First-principles data

With r²SCAN+rVV10, we obtain for WLuN2 in P-1 a bulk modulus of 277 GPa. Calculations on W2Ta5 in R-3m with the bands' velocities (r²SCAN, with PBEsol's spin-orbit correction) yield a r2SCAN plasma energy including any spin-orbit correction of 6.15 eV. With r2SCAN, we obtain for AlW2Si3 in C2 a calculated density of 9.67 g/cm^3, an energy above the convex hull of competing phases of 10 meV/atom, an energy of cohesion of 5.86 eV/atom and a density of states at the Fermi energy of 0.25 per eV per atom. Calculations on pyrite-type CdS2 with HSE06 yield a calculated minimum vertical gap between the valence and conduction bands of 2.47 eV.